Calculated properties

Q: What does r²SCAN give for ordered SnS$_{0.25}$Se$_{0.375}$Te$_{0.375}$ in Pmm2 (remark: doubtful: it includes the strain energy of another functional's geometry)?
A: The energy of formation is -0.32 eV per atom.

Task: estimate the LDA result for NbTi3C4 in R-3m (-1% biaxial strain in the (0001) plane).
Answer: volume 9.9 Å³ per atom

Task: estimate the r²SCAN result for rock-salt LiCl (+1.5% biaxial strain parallel to (110)) (remark: doubtful).
Answer: hole mass (harmonic mean over directions) 1.171 m_e

Task: estimate the MACE-MPA-0 (machine-learned potential) result for ThB$_6$ in Pm$\bar{3}$m (-0.8% biaxial strain parallel to (001)) (remark: without LO-TO splitting).
Answer: top optical phonon 1358 cm⁻¹